Computed values

Re$_{2}$Mo$_{10}$ThPbSe$_{6}$S$_{10}$ (space group P-1), temperature: 300
functional: Boltzmann equation in the hybrid HSE06
average lattice thermal conductivity at room temperature from the Boltzmann transport equation (HSE06): 0.73 W/m·K
lattice contribution to the thermal conductivity at room temperature, minimized over direction (Boltzmann equation, HSE06 hybrid functional): 0.60 W/m·K
max/min LTC anisotropy at room temperature (DFT-HSE06 + BTE): 1.55
avg. phonon linewidth/frequency (300 K, BTE, HSE06): 2.13 %
relative coherence contribution to the lattice thermal conductivity at room temperature (BTE, HSE06): 20.48 %

ZnGeN2 (space group I-42d), temperature: 300
functional: Boltzmann equation in the hybrid HSE06
average lattice thermal conductivity at room temperature from the Boltzmann transport equation (HSE06): 65.52 W/m·K
lattice contribution to the thermal conductivity at room temperature, minimized over direction (Boltzmann equation, HSE06 hybrid functional): 62.96 W/m·K
max/min LTC anisotropy at room temperature (DFT-HSE06 + BTE): 1.12
avg. phonon linewidth/frequency (300 K, BTE, HSE06): 0.64 %
relative coherence contribution to the lattice thermal conductivity at room temperature (BTE, HSE06): 0.46 %

MgMnSe2 (space group P-4m2), temperature: 300
functional: Boltzmann equation in the hybrid HSE06
remark: without scattering by spins
average lattice thermal conductivity at room temperature from the Boltzmann transport equation (HSE06): 15.36 W/m·K
κ$_{L}$ along the lowest-κ$_{L}$ direction (HSE06, 300 K): 15.2 W/m·K
max/min LTC anisotropy at room temperature (DFT-HSE06 + BTE): 1.03

Mo$_{3}$Zn$_{2}$O$_{8}$ (space group P6$_{3}$mc), temperature: 300
functional: Boltzmann equation in the hybrid HSE06
average lattice thermal conductivity at room temperature from the Boltzmann transport equation (HSE06): 9.87 W/m·K
lattice contribution to the thermal conductivity at room temperature, minimized over direction (Boltzmann equation, HSE06 hybrid functional): 6.84 W/m·K
max/min LTC anisotropy at room temperature (DFT-HSE06 + BTE): 1.66
avg. phonon linewidth/frequency (300 K, BTE, HSE06): 1.20 %
relative coherence contribution to the lattice thermal conductivity at room temperature (BTE, HSE06): 3.00 %

WZnN$_{2}$ (space group P6$_{3}$mc), temperature: 300
functional: Boltzmann equation in the hybrid HSE06
average lattice thermal conductivity at room temperature from the Boltzmann transport equation (HSE06): 29.58 W/m·K
lattice contribution to the thermal conductivity at room temperature, minimized over direction (Boltzmann equation, HSE06 hybrid functional): 14.45 W/m·K
max/min LTC anisotropy at room temperature (DFT-HSE06 + BTE): 2.57
avg. phonon linewidth/frequency (300 K, BTE, HSE06): 1.01 %
relative coherence contribution to the lattice thermal conductivity at room temperature (BTE, HSE06): 0.39 %

GaAgGe$_{2}$AsP$_{3}$ (space group P1), temperature: 300, grain: 50
functional: Boltzmann equation in the hybrid HSE06
average lattice thermal conductivity at room temperature from the Boltzmann transport equation (HSE06): 14.94 W/m·K
lattice contribution to the thermal conductivity at room temperature, minimized over direction (Boltzmann equation, HSE06 hybrid functional): 13.25 W/m·K
max/min LTC anisotropy at room temperature (DFT-HSE06 + BTE): 1.24
avg. phonon linewidth/frequency (300 K, BTE, HSE06): 0.71 %
relative coherence contribution to the lattice thermal conductivity at room temperature (BTE, HSE06): 0.37 %
κ$_{l}$,avg (HSE06, T = 300 K, grain size 50 nm): 4.1 W/m·K

NiAs-type magnesium telluride, temperature: 300
functional: Boltzmann equation in the hybrid HSE06
average lattice thermal conductivity at room temperature from the Boltzmann transport equation (HSE06): 2.54 W/m·K
lattice contribution to the thermal conductivity at room temperature, minimized over direction (Boltzmann equation, HSE06 hybrid functional): 2.17 W/m·K
max/min LTC anisotropy at room temperature (DFT-HSE06 + BTE): 1.51
avg. phonon linewidth/frequency (300 K, BTE, HSE06): 5.41 %
relative coherence contribution to the lattice thermal conductivity at room temperature (BTE, HSE06): 5.52 %

Fe$_{2}$SrO$_{4}$ (space group P2$_{1}$), temperature: 300
functional: Boltzmann equation in the hybrid HSE06
remark: without scattering by spins
average lattice thermal conductivity at room temperature from the Boltzmann transport equation (HSE06): 1.64 W/m·K
lattice contribution to the thermal conductivity at room temperature, minimized over direction (Boltzmann equation, HSE06 hybrid functional): 1.47 W/m·K
max/min LTC anisotropy at room temperature (DFT-HSE06 + BTE): 1.26

Cu2Ta4O11 (space group C2/c), temperature: 300
functional: Boltzmann equation in the hybrid HSE06
average lattice thermal conductivity at room temperature from the Boltzmann transport equation (HSE06): 2.54 W/m·K
avg. phonon linewidth/frequency (300 K, BTE, HSE06): 3.00 %
relative coherence contribution to the lattice thermal conductivity at room temperature (BTE, HSE06): 25.59 %

CoBO$_{3}$ (space group R-3c), temperature: 300
functional: Boltzmann equation in the hybrid HSE06
average lattice thermal conductivity at room temperature from the Boltzmann transport equation (HSE06): 71.07 W/m·K
lattice contribution to the thermal conductivity at room temperature, minimized over direction (Boltzmann equation, HSE06 hybrid functional): 66.18 W/m·K
max/min LTC anisotropy at room temperature (DFT-HSE06 + BTE): 1.11
avg. phonon linewidth/frequency (300 K, BTE, HSE06): 0.40 %
relative coherence contribution to the lattice thermal conductivity at room temperature (BTE, HSE06): 0.00 %

Cr$_{2}$Sr$_{3}$O$_{5}$ (space group Immm), temperature: 300
functional: Boltzmann equation in the hybrid HSE06
remark: without scattering by spins
average lattice thermal conductivity at room temperature from the Boltzmann transport equation (HSE06): 7.06 W/m·K
κ$_{L}$ along the lowest-κ$_{L}$ direction (HSE06, 300 K): 5.99 W/m·K
maximum-to-minimum directional phonon thermal conductivity ratio at room temperature from HSE06: 1.5

wurtzite GaN (space group P63mc), temperature: 300, grain: 20
functional: Boltzmann equation in the hybrid HSE06
average lattice thermal conductivity at room temperature from the Boltzmann transport equation (HSE06): 235.05 W/m·K
lattice contribution to the thermal conductivity at room temperature, minimized over direction (Boltzmann equation, HSE06 hybrid functional): 231.85 W/m·K
max/min LTC anisotropy at room temperature (DFT-HSE06 + BTE): 1.02
avg. phonon linewidth/frequency (300 K, BTE, HSE06): 0.18 %
relative coherence contribution to the lattice thermal conductivity at room temperature (BTE, HSE06): 0.02 %
κ$_{l}$,avg (HSE06, T = 300 K, grain size 20 nm): 21.4 W/m·K
measured: thermal conductivity 2 W/(cm K) (wurtzite)